Computed values

Pt (100)/1L MoTe$_2$ was studied in r2SCAN+rVV10, where its unrelaxed W$_{sep}$ equals 1.69 J/m^2, its interface distance d equals 2.38 Å, its work function Φ of the contact equals 5.81 eV and its change in E$_{vac}$ after adding the 2D layer equals -1.39 eV.